When an O atom (bonded to 2 In, 1 Ga and 1 Zn; 3.47 Å from the defect) at an O vacancy holding one H (charge -1; as H on metal; the missing O was bonded to 2 In and 1 Ga; nearest metals Ga at 1.9 Å, In at 2.0 Å, In at 2.2 Å, Zn at 3.3 Å and Zn at 3.4 Å) in amorphous InGaZnO4 of low density (4.75 g/cm³) is calculated with DFT (r2SCAN) (remark: such values missed their lab check; a learned potential made the glass; the structure isn't a minimum in HSE06; metals trap two of the electrons, and in HSE06 such forms are almost never as stable as charge +1), the oxygen-17 quadrupolar coupling C_Q is -3.60 MHz and the electric field gradient asymmetry parameter is 0.89.